Simulation summary

Task: estimate the r2SCAN+rVV10 result for the reaction Ta-N + NH3 → Ta-NH2 + H-N of one molecule with one Ta-N bond in a-Ta3N5 (at one 2.2 Å bond picked for a low transition state and for a low product, with the attacked Ta bonded to 6 N, and the leaving N to 3 Ta at angles of 94° and 172° to the bond, in the product) (remark: a learned potential made the glass; other bonds change too; the attacked bond doesn't fully break).
Answer: Bader charge of the attacked Ta 2.63 e, Bader charge of the leaving N -1.47 e, Bader charge of the molecule's N -1.35 e and Bader charge of the transferred H 0.38 e